When the neutral V(O) defect (site 3 of 4) in Ti2HfMgO7 in C2 (calculated in a cell of 33 atoms) is calculated with hybrid DFT (HSE06), the calculated largest energy gap near the Fermi level is 3.036 eV and the calculated energy gap between occupied and unoccupied states is 2.579 eV.
When Mo substituting for W (14-fold site) in Ta3W4Cr in P4/mmm (1 in 16) is calculated with DFT (r2SCAN), the substitutional energy is -0.06 eV.
When the Cr(V) defect (site 2 of 2) in V3WTa2C6 in P-1 (1/6 substitution) is calculated with DFT (r2SCAN) (remark: doubtful), the DOS near E_F (about ±0.4 eV) is 0.384 states/eV per atom, the electron spin polarization in an energy window around E_F is -5.56 %, the net magnetic moment of the simulation cell (spin only) is 1.248 Bohr magnetons and the maximum atom-resolved spin moment is 2.186 Bohr magnetons.
We ran hybrid DFT (HSE06) on Bi2Si2O7 in C2/m and found that its atomic volume is 13.9 Å^3/atom.